We ran LDA on Cs3Ag2I (space group P4/mmm) (remark: doubtful: it relaxed to a cell whose proportions differ from the given one's by over 8%; without LO-TO splitting) and found that its top zone-centre optical mode is 93 cm^-1.
When LiMg8Pd2Pt4Zn (space group P2/m) is calculated with BEEF-vdW, the density of states within about 0.4 eV of the Fermi energy is 0.335 states/eV per atom.